Simulation summary

Task: estimate the PET-OMat-S (machine-learned potential) result for the (10-10) surface of 2H-SiC (P63mc) (8.0 Å film, hydrogen-capped).
Answer: E_surf with the bulk solid and H2 molecules as reference states -0.156 J/m^2

Q: What does MACE-MPA-0 (machine-learned potential) give for the (0001) surface of SnGe (R-3m) (14.1 Å film, hydrogen-capped)?
A: The E_surf with the bulk solid and H2 molecules as reference states is 0.306 J/m^2.

Task: estimate the SevenNet-0 (machine-learned potential) result for the (110) surface of Ge (Ia-3) (7.5 Å film, hydrogen-capped).
Answer: E_surf with the bulk solid and H2 molecules as reference states 0.105 J/m^2

Q: What does PW91 give for the (111) surface of cubic diamond (carbon) (6.2 Å slab, dangling bonds saturated with H)?
A: The E_surf with the bulk solid and H2 molecules as reference states is -1.031 J/m^2.

Task: estimate the LDA result for the (110) surface of silicon (17.4 Å slab, dangling bonds saturated with H).
Answer: E_surf with the bulk solid and H2 molecules as reference states -0.007 J/m^2

Task: estimate the PET-OMAD-S (machine-learned potential) result for the (11-20) surface of ordered Sn0.75Si0.25 (P3m1) (6.6 Å slab, dangling bonds saturated with H).
Answer: E_surf with the bulk solid and H2 molecules as reference states 0.354 J/m^2

Task: estimate the PBEsol result for the (11-20) surface of SnSi2Ge3 (P3m1) (4.1 Å slab, dangling bonds saturated with H).
Answer: E_surf with the bulk solid and H2 molecules as reference states 0.250 J/m^2

Task: estimate the r2SCAN result for the (11-20) surface of ordered Sn0.25Ge0.75 (R3m) (6.3 Å slab, dangling bonds saturated with H).
Answer: E_surf with the bulk solid and H2 molecules as reference states 0.333 J/m^2

Task: estimate the r2SCAN result for the (001) surface of ordered Ge0.875Si0.125 (C2/m) (8.0 Å slab, dangling bonds saturated with H) (remark: doubtful: it includes the strain energy of another functional's geometry).
Answer: E_surf with the bulk solid and H2 molecules as reference states 0.348 J/m^2

Q: What does PBEsol give for the (110) surface of zinc-blende SiGe (F-43m) (9.9 Å film, hydrogen-capped) (remark: doubtful: it includes the strain energy of another functional's geometry)?
A: The E_surf with the bulk solid and H2 molecules as reference states is 0.287 J/m^2.

Task: estimate the PET-OMat-S (machine-learned potential) result for the (110) surface of α-tin (Fd-3m) (14.1 Å slab, dangling bonds saturated with H).
Answer: E_surf with the bulk solid and H2 molecules as reference states 0.414 J/m^2

Q: What does SevenNet-l3i5 (machine-learned potential) give for the (110) surface of ordered Ge0.75Si0.25 (C2/m) (11.4 Å slab, dangling bonds saturated with H)?
A: The E_surf with the bulk solid and H2 molecules as reference states is 0.445 J/m^2.

Task: estimate the LDA result for the (11-20) surface of Ge5Si (P3m1) (4.0 Å slab, dangling bonds saturated with H) (remark: doubtful: it includes the strain energy of another functional's geometry).
Answer: E_surf with the bulk solid and H2 molecules as reference states 0.124 J/m^2

Q: What does SevenNet-0 (machine-learned potential) give for the (11-20) surface of Si3Ge2Sn (P3m1) (4.1 Å slab, dangling bonds saturated with H)?
A: The E_surf with the bulk solid and H2 molecules as reference states is 0.059 J/m^2.

Q: What does PW91 give for the (11-20) surface of ordered Sn0.5Ge0.25Si0.25 (R3m) (8.5 Å slab, dangling bonds saturated with H) (remark: doubtful: it includes the strain energy of another functional's geometry)?
A: The E_surf with the bulk solid and H2 molecules as reference states is 0.124 J/m^2.